According to PET-MAD-S 1.6 (machine-learned potential), In4SSe5 [C2/m] has a formation energy of -0.63 eV per atom. At the hybrid DFT (HSE06) level, Ge2BiNbO6 [R3] (remark: doubtful: it includes the strain energy of another functional's geometry) shows a formation energy of -1.53 eV per atom. According to SCAN, Ti2W3C2N3 [P-6m2] has a formation energy of -0.59 eV per atom. According to MS0, TaPt4 intermetallic [I4/m] (remark: doubtful: it includes the strain energy of another functional's geometry) has a formation energy of -0.59 eV per atom. At the mBEEF level, Pb2Sn2SeS2Te [Pmmm] shows a formation energy of -0.36 eV per atom. At the PET-MAD-S 1.6+D3(BJ) (machine-learned potential) level, the francium scandium selenide FrScSe2 [R-3m] shows a formation energy of -1.78 eV per atom. According to MACE-MPA-0 (machine-learned potential), Hf2MoFe intermetallic [Fm-3m] has a formation energy of -0.12 eV per atom. At the hybrid DFT (HSE06) level, Al5N2P2Sb [R3m] shows a formation energy of -0.45 eV per atom. According to hybrid DFT (HSE06), PtGe2 [Pnnm] has a formation energy of -0.40 eV per atom. According to hybrid DFT (HSE06), ZrZn2 intermetallic [P-62m] has a formation energy of -0.29 eV per atom. Measurements on ZrZn2 (Fd-3m) find a formation enthalpy of -148 kJ/mol, or -0.512 eV/atom (298 K). At the hybrid DFT (HSE06) level, Ag2Fe2SeTe3 [C2] (remark: not the ground state) shows a formation energy of -0.15 eV per atom. At the hybrid DFT (HSE06) level, the copper gallium nitride Cu6Ga2N [Fm-3m] shows a formation energy of 0.18 eV per atom. According to DFT (PBEsol), the scandium zinc aluminum oxide ScZnAlO4 [R3m] has a formation energy of -2.80 eV per atom. According to MACE-MPA-0 (machine-learned potential), Cs3AgBr2 [I4/mmm] has a formation energy of -1.25 eV per atom. At the hybrid DFT (HSE06) level, the molybdenum ruthenium aluminum carbide Mo6RuAlC4 [P-6m2] (remark: doubtful: it includes the strain energy of another functional's geometry) shows a formation energy of 0.03 eV per atom. At the WC level, LuCo4Au [F-43m] (remark: doubtful: it includes the strain energy of another functional's geometry) shows a formation energy of -0.18 eV per atom. According to r²SCAN+rVV10+SOC, Sr2RhZn [R3m] has a formation energy of -0.34 eV per atom. According to RPA@r²SCAN, B3PN2 [Cmcm] has a formation energy of -0.61 eV per atom. At the DFT (PBEsol) level, Mg6AgGa intermetallic [I4/mmm] shows a formation energy of -0.08 eV per atom. According to OFR2, NbWCN [Pmn21] (remark: doubtful: it includes the strain energy of another functional's geometry) has a formation energy of -0.75 eV per atom. According to DFT (LDA), Sn2Zn3SSe4 [R3m] (remark: doubtful: it includes the strain energy of another functional's geometry) has a formation energy of -0.43 eV per atom. According to r²SCAN+SOC, the barium palladium indium silicide BaPdInSi2 [I4mm] has a formation energy of -0.47 eV per atom. At the PET-OMat-S (machine-learned potential) level, Sc4Al3Ga intermetallic [Cm] shows a formation energy of -0.45 eV per atom. According to DFT (PBEsol), Fr4Ag3AuS4 [C2/m] has a formation energy of -0.65 eV per atom. At the DFT (PBEsol) level, the magnesium tin oxide MgSnO3 [Cmcm] shows a formation energy of -2.07 eV per atom. According to hybrid DFT (HSE06), Ru5Ge2Si3 [P4/mmm] (remark: doubtful: it includes the strain energy of another functional's geometry) has a formation energy of -0.66 eV per atom. According to DFT (LDA), ZrSn2S5Se [P3m1] (remark: doubtful: it includes the strain energy of another functional's geometry) has a formation energy of -0.83 eV per atom. According to hybrid DFT (HSE06), perovskite MgGeO3 has a formation energy of -2.11 eV per atom. Experiment gives MgGeO3 (phase not stated) a formation enthalpy of -1208.3 kJ/mol (298 K). At the MS-PBEl level, AgSi2P3 [Imm2] (remark: doubtful: it includes the strain energy of another functional's geometry) shows a formation energy of -0.11 eV per atom. According to rev-vdW-DF2, Cd2HgZnTe4 [Pm] has a formation energy of -0.30 eV per atom. According to hybrid DFT (HSE06), LiTiPtIn intermetallic [F-43m] (remark: doubtful: it includes the strain energy of another functional's geometry) has a formation energy of -0.78 eV per atom. According to DFT (r2SCAN), YB2C2 [I4/mcm] has a formation energy of -0.58 eV per atom.